Calculated properties

According to rev-vdW-DF2 on r2SCAN+rVV10 geometries, an Li adatom on suspended graphene with a V<sub>4</sub> vacancy (a C atom plus its three nearest neighbours) (remark: not checked against measurements; leaving the opening costs more) has a through-sheet diffusion barrier from where the atom lands of 0.11 eV.